Calculated properties

interstitial O at the metastable form of the coincidence interface of Si-terminated NiSi2(111) with N-terminated TiN(111) (one solute atom per 0.88 nm², matched at 7:12 surface cells, rotated by 10.9°, TiN strained by -2.8% and -2.8%) was studied in r2SCAN (remark: not checked against measurements; an idealized interface, with no sites tried inside the TiN; the clean interface may be only metastable; a lower, rearranged form isn't counted; the fracture surfaces are metastable; a lower, rearranged form on a fracture surface isn't counted; the conductor would break within itself first), where its free-surface segregation energy from an interstitial site in bulk NiSi2 (negative if bound) (solute on the TiN fracture surface) equals 0.57 eV.